First-principles data

Formula, Case, Method, Remark, Result
amorphous SiO₂ surface at a coverage of 4.1 OH per nm², "F atom (in FN; bonded to N; accepting an H bond from O) of reacted NF3 (split into FNO (with O from the slab, with no bond to the surface) and 2 × F (on Si)), adsorbate coverage of 0.69 per nm²", PBEsol ΔSCF on r2SCAN+rVV10 geometries, "its lab check passed, but had no case like this; one small patch, and a learned potential made the glass; the surface is metastable, as it has a lower form; other products may be lower; less sure, as electrons probably drifted into a level that the hole pulls down", "F 1s core-level binding energy (CLBE, from the surface's pre-adsorption vacuum level, aligned to one measured peak) 690.79 eV"
p(2×2) asymmetric-dimer structure of clean Si(100), "reaction Ge2H6 → GeH3* + GeH3*, cell footprint 1.18 nm²", optB88-vdW//r2SCAN+rVV10, r2SCAN+rVV10 missed its lab check on barriers; a lower path may exist, reaction barrier from the adsorbed state 0.63 eV; ΔE_TS (vs. separated reactants) -0.13 eV
single adsorbed Rh atom on Rh(111) surface-alloyed with Co to 25% of the top layer, -, transition-state theory on RPBE with PBEsol's prefactor, not checked against measurements; the added element's arrangement is assumed, "surface-diffusion hop rate per path, lowest-barrier direction, 25 °C 450000 s⁻¹; surface-diffusion hop rate per path, lowest-barrier direction, 100 °C 9.9e+06 s⁻¹; surface-diffusion hop rate per path, lowest-barrier direction, 250 °C 3.4e+08 s⁻¹; surface-diffusion hop rate per path, lowest-barrier direction, 400 °C 2.4e+09 s⁻¹"
free-standing (111) slab of polar orthorhombic (Pca21) ZrO₂ with 8 cation layers, "polarization along c, H₂O adsorbed on both sides, 4 per side per 46 Å² surface cell", PBEsol on r2SCAN+rVV10 geometries, not checked against measurements, bulk energy of the parent phase with respect to monoclinic P21/c bulk 52.3 meV per cation
Rh-for-Mo substitution in amorphous MoN, unweighted average over sites, PBEsol on r2SCAN geometries, not checked against measurements; a learned potential made the glass; sites were chosen for an easy hop of the host's atom, energy barrier for hopping into an adjacent Mo vacancy 0.86 eV
the reaction cyclo[C(O)CHCHCHCHCHCHCH]* + O* → cyclo[C(O)CCHCHCHCHCHCH]* + OH* on Cu(111), -, rev-vdW-DF2, -, "r(C···H) of the scissile bond in the transition structure 1.44 angstrom; r(H···O) of the newly forming bond in the transition structure 1.26 angstrom; rigid-slab imaginary frequency at the first-order saddle point, given as a positive number 1511 1/cm; q_Bader(ads) at the TS -1.61 e; ZPVE correction to the forward barrier height -0.16 eV"
gas-phase negative ion formation via e⁻ + NbOF₂ → NbOF + F⁻, -, ωB97M-V//ωB97X-D3(BJ), not checked against measurements, minimum energy thermochemically required for the reaction at 0 K 3.02 eV
"amorphous mixed oxide of indium, gallium and zinc in the atomic proportions 1:3:2", "In atom (bonded to 5 O; 2.63 Å from the defect) at interstitial H (charge -1; as a hydroxyl; nearest metals Zn at 2.6 Å, In at 2.6 Å, In at 2.7 Å, Ga at 3.0 Å and Ga at 3.1 Å)", DFT-r2SCAN, "not checked against measurements; a learned potential made the glass; metals trap two of the electrons, and in HSE06 such forms are almost never as stable as charge +1; without the cell's charged background, about 0.2 eV higher per unit of positive charge; with the core hole its sign may differ", In 1s BE shift (initial state only) vs. mean In BE of the defect-free film 0.09 eV; defect-induced initial-state shift in the In 1s binding energy of the same atom -0.09 eV
a-Si₃N₄ with 4.3 NH₂/nm² and 4.3 NH/nm², "etch step (*N)3Si(NH2) + HF(g) → (*N)3SiF + NH3(g) (HF replacing NH2, with a neighbouring group of the surface as the proton's relay), initial coordination shell of the reacting Si: 4 N at 1.73, 1.73, 1.79 and 1.79 Å, scissile bond 1.73 Å, supercell area 1.16 nm²", r2SCAN+rVV10, "its edge-sharing tetrahedra may be unusually reactive; one patch of a glass that a learned potential made; one site of one small amorphous model; the surface is metastable, as it has a lower form", "E_HOMO − E_vac of the slab (after the step, any gaseous product desorbed) -5.06 eV; E_LUMO of the reacted slab (E_vac = 0, any gas product removed) -1.10 eV; change in outward dipole moment per cell after the reaction step and removal of any gaseous product, relative to the surface before the step -0.35 e Å"
the gas-phase ion-pair formation e⁻ + MoHCl2 → MoHCl⁺ (rearranged) + Cl⁻ + e⁻, -, ωB97M-V//ωB97X-D3(BJ), not checked against measurements, minimum energy thermochemically required for the reaction at 0 K 8.40 eV
reduced-density amorphous InGaZnO₄ (ρ = 5.53 g cm⁻³), "O atom (neighbours Zn at 1.86 Å (which has 3 O), In at 2.03 Å (4 O), In at 2.19 Å (6 O); 2.82 Å from the defect) at an O vacancy (charge +2; the missing O was bonded to 2 In and 1 Ga; nearest metals In at 2.4 Å, In at 2.5 Å, Ga at 2.9 Å, Ga at 3.0 Å and Zn at 3.1 Å), 1 eV broadening, energies calibrated against the measured ZnO peak", r2SCAN with half a core hole, not checked against measurements; a learned potential made the glass, absolute height of the 1st of 3 peaks in the oxygen K-edge absorption spectrum 1.06 Mb; cross section at the 2nd of 3 maxima in the O K-edge NEXAFS 0.84 Mb; O K-edge absorption cross section at the 3rd of 3 peaks 0.47 Mb
polar orthorhombic (Pca21) HfO₂ with Nb on 6.25% of the cation sites and N on 3.12% of the anion sites, "no applied stress, one SQS realization with cell contents Hf₃₀Nb₂O₆₂N₂", r2SCAN+rVV10, -, effective coordination number of nitrogen 3.4; mean interatomic distance from N to its bonded neighbors 2.080 angstrom